- ordered ferroelectric Hf0.5Zr0.5O2, interstitial In diffusion, +3 charge state: hybrid DFT (HSE06) (remark: r2SCAN's barrier changed by +0.40 eV from the smaller supercell to the larger, so it may not be converged in the cell's size) migration barrier along [1 0 0] 2.29 eV
- HfO2, Br migration by the interstitial mechanism, polar orthorhombic, charge +1: RPA+ on HSE06's orbitals (remark: this method missed its lab check) migration barrier along [1 0 0] 1.27 eV
- β-gallium oxide, interstitial Fe diffusion, +3 charge state, unpaired electrons: 5: hybrid DFT (HSE06) (remark: this method missed its lab check) migration barrier along [0 1 0] 0.66 eV
- bulk 2H-tungsten disulfide, interstitial N diffusion, -1 charge state: RPA+ on HSE06's orbitals (remark: The program warned of gap_may_close; this method missed its lab check) migration barrier in the (0 0 1) plane 2.91 eV